First-principles data

* orthorhombic ordered K₀.₅Rb₀.₅Mg₂AsS in C222: optB88-vdW (remark: doubtful) hole eff. mass (directional harmonic avg.) 2.106 m0
* α-Zr, neutral H interstitial, 36-atom host supercell: GGA-PBEsol maximum host-atom displacement 0.033 Å
* rhombohedral ordered AlP₀.₅As₀.₅(112̄0) in R3m, slab thickness = 15.8 Å: GGA-PBE calculated minimum vertical band gap 1.519 eV
* orthorhombic ordered Sn₀.₁₂₅Ge₀.₁₂₅Si₀.₇₅O₂ in Fmmm: SevenNet-l3i5 (machine-learned potential) atomic volume 8.8 A^3/atom
* HfZrSiGeO8 in I-4m2: MACE-MPA-0 (machine-learned potential) single-crystal elastic constant C44 85.42 GPa, highest Γ-point phonon frequency of the simulation cell 931.9 cm-1, mixing enthalpy with respect to I4̄m2 HfZrSi₂O₈ and I4̄m2 HfZrGe₂O₈ 4.674 meV per atom, Poisson's ratio from the Hill-averaged bulk and shear moduli 0.312, polycrystalline longitudinal sound velocity 7.293 km s⁻¹, shear sound speed (polycrystalline) 3.812 km s⁻¹
* trigonal WSSe in P3̄m1, free-standing 2D crystal, 2-layer: GGA-PBEsol ionisation energy 4.44 eV
* orthorhombic ordered Al₀.₇₅In₀.₂₅P₀.₂₅As₀.₅Sb₀.₂₅ in Amm2: r²SCAN electronic density of states near the Fermi level (within about 0.4 eV) 0.345 states/eV per atom
* rhombohedral C in R3̄m, free-standing 2D crystal, 3-layer: PBE+D2 cleavage energy Ecl 0.37 J/m^2
* TiSiCO6 in P2: MACE-MPA-0 (machine-learned potential) atomic volume 13.6 A^3/atom
* rhombohedral HfZrCN in R3m, Bi at the Zr position, dopant: Bi, 14.3%: rev-vdW-DF2 electronic density of states near the Fermi level (within about 0.4 eV) 0.238 states/eV per atom
* CuAu-type NaBi(110), slab thickness = 9.6 Å: GGA-PBE surface energy γ 0.32 J/m^2
* tetragonal ordered Sn₀.₅Ge₀.₅Sb in I4̄2d: GGA-PBEsol atomic volume 25.5 A^3/atom
* hexagonal La₂O₃, N at the O position (6-fold site), +1% (0001) epitaxial strain, dopant fraction 1/18: LDA (remark: doubtful) total spin moment per cell 1 Bohr magnetons
* monoclinic Sb₆STe₈ in C2/m, free-standing 2D crystal, 1L: PBE+D3(BJ) conduction band minimum below the vacuum level 4.26 eV
* orthorhombic ZrCoH₃(100) in Cmcm, slab thickness = 3.5 Å: GGA-PBEsol work function 3.67 eV
* monoclinic MgIn₂Sb(010) in Cm, slab thickness = 10.3 Å: GGA-PBEsol average nearest-neighbor distance 3.028 Å, slab thickness d between the centres of the outermost atoms 8.827 Å, minimum distance between any two atoms 2.883 Å
* cubic Cs₂FeCdC₆N₆ in Fm3̄m, neutral Cs-site vacancy, 32-atom host supercell: GGA-PBE total spin moment per cell 1 Bohr magnetons, highest spin magnetic moment among all atomic sites 0.465 Bohr magnetons
* hexagonal Na₆SbBi(112̄0) in P6̄m2, slab thickness = 13.6 Å: PBE+D3 (remark: doubtful: the gap is so narrow that the bands may be crossed or inverted) calculated VBM–CBM gap 0.03 eV
* monoclinic ScSbSeTe₂ in Cm, Ge at the Sc position (9-fold site), 1 out of 6: PBE+D3(BJ) length of lattice vector a 13.88 Å, b-axis lattice constant 3.915 Å, cell length c 9.876 Å, mean dopant–neighbour distance over the 9 closest atoms 3.201 Å, volumetric strain based on volume per atom 0.766 %
* WMoSSe3 in P3m1, Nb substituting for W (next to 6 Se), 25% Nb: PBE+D3(BJ) length of lattice vector a 3.260 Å, cell length c 25.07 Å, mean dopant–neighbour distance over the 6 closest atoms 2.563 Å, volumetric strain based on volume per atom 0.610 %
* ZnSiAsBi in R3m: PET-OMAD-S (machine-learned potential) atomic volume 25.6 A^3/atom
* La4Sb3 in I-43d, Pb substituting for Sb, 1 in 12: LDA (remark: doubtful: it includes the strain energy of another functional's geometry) energy of substitution 1.10 eV
* trigonal MgCd₂Cl₆ in P3̄1m, free-standing 2D crystal, 2-layer: HSE06@PBE calculated minimum vertical band gap 5.387 eV
* cubic Ga₄As₃N in P4̄3m: GGA-PBEsol (remark: doubtful) electronic density of states near the Fermi level (within about 0.4 eV) 0.107 states/eV per atom
* orthorhombic LiGaSSe(100) in Pmn2₁, slab thickness = 7.8 Å: GGA-PBEsol ionisation energy 5.96 eV
* WSeTe, sheet: HSEsol (remark: doubtful) ionisation energy 5.74 eV
* orthorhombic Cs₄MnCoS₄ in I222: GGA-PBE density ρ 3.860 g/cm3, average nearest-neighbor distance 2.813 Å, length of lattice vector a 6.402 Å, b-axis lattice constant 7.435 Å, cell length c 13.99 Å, avg. distance from Mn to its 4 NNs 2.443 Å
* monoclinic ordered Hf₀.₅Zr₀.₅SSe in Pm, neutral H interstitial, 24-atom cell, chemical potentials of the pure elements: PBE+D3(BJ) defect formation enthalpy ΔHf 0.71 eV
* Hf2TiSnO8 in P2: GGA-PBE shear sound speed (polycrystalline) 2.654 km s⁻¹, Debye temperature (elastic) 372.9 K
* monoclinic Hf₂ZrS₆ in C2/m, free-standing 2D crystal, 1L: GGA-PBEsol conduction band minimum below the vacuum level 5.28 eV
* La5LuO9 in Cm: HSE06@PBE calculated widest band gap in the vicinity of the Fermi level 5.674 eV, calculated ε(lowest unoccupied) − ε(highest occupied) 5.674 eV
* Ta2Mo2Se5S3, sheet: PET-OMat-S (machine-learned potential) mixing enthalpy ΔH_mix with respect to Mo₄Se₅S₃ and Ta₄Se₅S₃ in the same 2D structure 4.952 meV per atom